When K4Cr3O6Cl7 [No. 2] is calculated with r2SCAN, the E_f is -1.85 eV per atom. We ran PBE on the cerium iridium boride CeIr2B [No. 180] and found that its E_f is -0.66 eV per atom. We ran PBE on intermetallic DyAu8In [No. 83] and found that its E_f is -0.34 eV per atom. When Bi2TeSe2 [Pnma] is calculated with r2SCAN+rVV10, the E_f is -0.34 eV per atom. Experiment gives Bi2TeSe2 (R-3m) a formation enthalpy of -128 kJ/mol. When K4H2S [No. 166] is calculated with r2SCAN+rVV10, the E_f is -0.66 eV per atom. When the calcium iron oxide Ca2FeO4 [No. 62] is calculated with r2SCAN+U, the E_f is -2.46 eV per atom. We ran r2SCAN on the lithium niobium fluoride LiNbF6 [No. 20] and found that its E_f is -3.35 eV per atom. We ran PBE on intermetallic NbRu3Sn2 [No. 164] and found that its E_f is -0.14 eV per atom. When the potassium chromium fluoride KCr2F6 [No. 8] is calculated with r2SCAN+U, the E_f is -2.96 eV per atom. When the silver bismuth telluride AgBiTe2 [No. 166] is calculated with rev-vdW-DF2, the E_f is -0.14 eV per atom. We ran r2SCAN+U on Ti2I3Cl3 [No. 189] and found that its E_f is -1.39 eV per atom. When the potassium strontium telluride K2SrTe2 [No. 164] is calculated with r2SCAN+rVV10, the E_f is -1.46 eV per atom. When the silver copper oxide Ag2Cu2O5 [No. 84] is calculated with r2SCAN, the E_f is -0.34 eV per atom. When the barium gold arsenide BaAu2As4 [No. 70] is calculated with r2SCAN, the E_f is -0.50 eV per atom. We ran r2SCAN on CaMgB4O8 [C2] and found that its E_f is -2.79 eV per atom. When Be5Ga4B6S20 [No. 82] is calculated with HSEsol, the E_f is -0.78 eV per atom. We ran PBE on intermetallic ThRh2Zn2 [No. 139] and found that its E_f is -0.55 eV per atom. We ran r2SCAN on the titanium ruthenium aluminum germanide Ti3Ru3AlGe2 [No. 189] and found that its E_f is -0.72 eV per atom. When Cs3RhTl4 [Cccm] is calculated with r2SCAN, the E_f is -0.13 eV per atom. We ran r2SCAN+U on MnCr2O5 [C2/c] and found that its E_f is -2.14 eV per atom. When intermetallic LiNiPtGa4 [No. 123] is calculated with r2SCAN, the E_f is -0.55 eV per atom. When intermetallic Zr5Pt3 [No. 193] is calculated with PBE, the E_f is -0.83 eV per atom. We ran r2SCAN on intermetallic NdMg5PdPt2 [No. 38] and found that its E_f is -0.70 eV per atom. We ran r2SCAN on intermetallic Ti3Cu [No. 221] and found that its E_f is 0.04 eV per atom.